| compound | system | functional | remark | result |
|---|---|---|---|---|
| O vacancy in the near-interface region of amorphous Al2O3 on a single MoS2 layer | distance to interface 2 = 2.6 Å, in a-Al2O3, Al coordination number 3 | HSE06+D3(BJ) | one site in one model; this method missed its lab check | transition level above valence band of monolayer MoS2 (+1/0) 2.05 eV; transition level below conduction band of monolayer MoS2 (+1/0) 0.07 eV; transition level above valence band of amorphous Al2O3 (+1/0) 3.06 eV; transition level below conduction band of amorphous Al2O3 (+1/0) 2.37 eV |
| O vacancy in the near-interface region of amorphous SiO2 on a single MoS2 layer | distance to interface 2 = 7.3 Å, in a-SiO2, Si coordination number 2 | HISS | one site in one model; a metastable level in HSE06; not converged with the cell's size; the same calculation in HSE06 missed its lab check | transition level above valence band of monolayer MoS2 (+2/+1) 1.48 eV |